RPBE on r2SCAN+rVV10 geometries predicts that the short-circuited TiN(111)/Pca2_1-Hf₀.₅Zr₀.₅O₂(001)/TiN(111) heterostructure with each electrode terminated by its Ti plane (8 cation planes thick, ordered alloy, rock-salt TiN strained to fit the film, abrupt single-domain model, polarization counted from cubic fluorite, with 1/6 O removed for each outermost cation at its top interface, polarized away from the top interface) (remark: not checked against measurements; the film became distorted at an interface; the reference film became distorted at an interface; includes any change in the interface's reconstruction) has a reduction energy of the stoichiometric interface (relative to O₂ at 0 K, uncorrected) of 4.98 eV per O removed.